formula & space group & case & method & remark & unstable stacking fault energy (relaxed only along the normal) [mJ/m²] & fault energy after the whole slip (relaxed only along the normal) [mJ/m²] \\
\hline
NiAl & Pm-3m & slip by 1/2[1-11] on (110) & PBEsol on r2SCAN geometries & not checked against measurements & 889 & 779 \\